crystal & space group & functional & calculated least direct gap [eV] & calculated band gap with spin-orbit coupling [eV] & experimental value \\
\hline
Sr2Nb2O7 & C2/m & DFT-HSE06 & 5.78 & 5.59 & Sr2Nb2O7 (layered perovskite, Cmc21): band gap 3.9 eV; Sr2Nb2O7 (phase not stated): band gap 3.9 eV (indirect, with tail to 3.4 eV, photoelectrolysis quantum efficiency) \\